DFT results

4H-SnS2, nanosheet, layer count 1 by PET-MAD-S 1.6+D3(BJ) (machine-learned potential) => cleaving energy 0.29 J/m2
Ca2FeO3Cl in #129, nanosheet, 2L by PBE+D3(BJ) => cleaving energy 0.49 J/m2